When self-trapped holes (a peroxide at charge +2) in amorphous In-Zn oxide (In:Zn = 1:5) (on atoms within a few Å of an O site at the top of the valence band, originally bonded to Zn at 1.97 Å, Zn at 1.98 Å, Zn at 2.09 Å, In at 2.10 Å) is calculated with HSE06 (relaxed in HSE06) (remark: a learned potential made the glass; not checked against measurements, and a related check on crystals missed; one site in one model), the effective correlation energy U is -0.64 eV.
We ran transition-state theory on r2SCAN+rVV10 on the etch step (*O)2(*SiH)SiF + HF(g) + H2O(g) → (*O)(*SiH)SiF2 + *OH + H2O(g) (HF breaking the Si-O back bond, with H2O as the proton's relay; O inserted in two of its back bonds) on silicon (100) surface in the 2×1 reconstruction with one hydrogen atom at each end of every dimer (1.18 nm² cell) (remark: this method missed its lab check on barriers) and found that its log10 of the rate constant of crossing the barrier in s⁻¹ (from the adsorbed state, 25 °C) is 0.3, its log10 of the rate constant of crossing the barrier in s⁻¹ (from the adsorbed state, 250 °C) is 5.0 and its log10 of the rate constant of crossing the barrier in s⁻¹ (from the adsorbed state, 600 °C) is 7.5.